compound; space group; system; theory; remark; result
orthorhombic TaOS; Pmn2_1; at 6 GPa; LDA; -; density of states within about 0.2 eV of the Fermi level 0.518 states/eV per atom
Cd2AsI; P3m1; -; PBEsol+D3(BJ); doubtful; "elastic constant C44 0.39 GPa; Poisson's ratio (Hill average) 0.432"